crystal	case	functional	remark	result
OSG (SiCOH) with two methyl groups per three Si atoms (modeled as Si27C18O45H54)	reaction Si-O + H2O → Si-OH + H-O of one molecule with one Si-O bond, one bond chosen as representative, 1.61 Å long, coordination 4 O at the attacked Si and 2 Si at the leaving O, angle at that O 145°	r²SCAN+rVV10	this method missed its lab check on reaction energies; the glass is a bond-switching model	net reaction energy E_rxn (reference: molecule in vacuum and empty glass matrix, negative values favorable) 0.03 eV
bare Mo(110)	reaction MoO2Cl2 → MoO2Cl* + Cl* at a full inhibitor layer of C6H6 (bound by C6H6 → C6H5* + ½ H2; 2.6 per nm²), less one molecule per cell,, 1.54 nm² cell	r²SCAN+rVV10	not checked against measurements	ΔE, separated reactants → adsorbed products -5.45 eV
amorphous hydrogenated silicon carbide (a-SiC:H) containing 42 at.% hydrogen (Si40C44H60 model)	reaction Si-H + H2 → Si-H + H2 of one molecule with one Si-H bond, a single 1.5 Å bond taken as typical, Si under attack has 1 Si–H and 3 Si–C bonds, leaving H is bonded to 1 Si	PBE0-D3(BJ) on r²SCAN+rVV10 geometries	the same calculation in r2SCAN+rVV10 missed its lab check on reaction energies; the glass is a bond-switching model; an exchange, so it measures only a rearrangement of the glass	reaction energy (relative to the gas-phase molecule and pristine glass, by-product in the gas phase, negative if exothermic) 0.00 eV
HCOOH* + Cl* → HCOO* + HCl* on Co(0001)	-	RPBE//rev-vdW-DF2	not checked against measurements	ΔE_rxn (species adsorbed separately) 0.96 eV
splitting of CH2OH* into co-products CH2* and OH* on the (10-15) face of ruthenium	-	RPBE//rev-vdW-DF2	not checked against measurements	ΔE_rxn (species adsorbed separately) -0.95 eV
dimerized Si(100)-(2×1) surface saturated with one H atom per dimer atom	reaction Si-H* + Mo(cht)(CO)3 → Si-Mo(CO)3(cht·H)* (Mo(cht)(CO)3 = tricarbonyl(cycloheptatriene)molybdenum), simulation cell cross-section 1.18 nm²	r²SCAN+rVV10	not checked against measurements	ΔE, separated reactants → adsorbed products -0.27 eV
the reaction CH3CHOH* → CH2CHOH* + H* on Cu(111)	-	RPBE//rev-vdW-DF2	not checked against measurements	ΔE_rxn (species adsorbed separately) -0.02 eV
elementary step Ti(NH2)* → Ti(NH)* + H* at the N/Ti-terminated (100) surface of TiN	-	rev-vdW-DF2	this method puts whole depositions too far uphill	ΔE_rxn (species adsorbed separately) 0.52 eV
otherwise H-covered Ge(001)-2×1	reaction Cl* + H* → HCl(g) (recombinative desorption) at the two atoms of one dimer (Ge-Cl and Ge-H), 2.56 nm² cell	rev-vdW-DF2//r²SCAN+rVV10	not checked against measurements	reaction energy with products at infinite separation 1.72 eV
a-Si3N4 slab terminated by NH2 (4.3 nm⁻²) and NH (4.3 nm⁻²)	reaction N-H* + Ru(tmm)(CO)3 → N-Ru(CO)3(tmm·H)* (Ru(tmm)(CO)3 = tricarbonyl(trimethylenemethane)ruthenium) at a full inhibitor layer of dichlorodimethylsilane (bound by SiMe2Cl2 + H* → SiC2H6Cl* + HCl; 2.6 per nm²), simulation cell cross-section 1.16 nm²	r²SCAN+rVV10	not checked against measurements; its edge-sharing tetrahedra may be unusually reactive; one patch of a glass that a learned potential made; the slab has a lower form	ΔE, separated reactants → adsorbed products 2.05 eV
CH2OH* → CH2* + OH* on Si-terminated IrSi(011) (b < a < c)	-	r²SCAN+rVV10//rev-vdW-DF2	not checked against measurements	ΔE_rxn (species adsorbed separately) -1.51 eV
GaN(10-10) clean surface	reaction Mg(C5H5)2(g) → MgC5H5* + C5H5* (dissociative adsorption; MgC5H5 goes to the N atom and C5H5 to the Ga atom) at two top atoms that surface each other across a trough (bare Ga and bare N), periodic surface cell, 1.32 nm²	HSE06-D3(BJ)//r²SCAN+rVV10	not checked against measurements	reaction energy relative to the separated reactants -2.77 eV